Compound & Symmetry & System & Functional & Result \\
\hline
GaAl7N8 & Cm & Pt on Al's site, an ordered alloy, on the 2a site with 4 N neighbours at a mean 1.90 Å & DD-RSH-CAM & shortest Pt–N separation, defect charge +3 1.90 Å; off-center displacement of Pt (charge state +3) 0.08 Å; shortest Pt–N separation, defect charge +2 1.97 Å; off-center displacement of Pt (charge state +2) 0.11 Å; shortest Pt–N separation, defect charge +1 1.99 Å; off-center displacement of Pt (charge state +1) 0.06 Å \\
sinoite (Si₂ON₂) & - & platinum interstitial & HSE06 hybrid DFT & shortest Pt–N separation, defect charge +2 2.07 Å; shortest Pt–N separation, defect charge +1 2.25 Å; shortest Pt–N separation, defect charge 0 2.08 Å; shortest Pt–Si separation, defect charge -2 2.39 Å; shortest Pt–Si separation, defect charge -4 2.41 Å \\
alpha-Si3N4 & P31c & Pt on Si's site, on the 6c site with 4 N neighbours at a mean 1.74 Å & DD-RSH-CAM & shortest Pt–N separation, defect charge +2 1.82 Å; off-center displacement of Pt (charge state +2) 0.33 Å; shortest Pt–N separation, defect charge +1 1.84 Å; off-center displacement of Pt (charge state +1) 0.34 Å; shortest Pt–N separation, defect charge 0 1.85 Å; off-center displacement of Pt (charge state 0) 0.38 Å \\